DFT results

Crystal, Symmetry, Functional, Density of states within about 0.2 eV of the Fermi energy [states/eV per atom], Mean Fermi velocity ⟨vF⟩ [10⁵ m/s], max. atomic spin moment ms [μB]
Mn2HgCd, Fm-3m, PBE, 0.575, 4.112, 3.766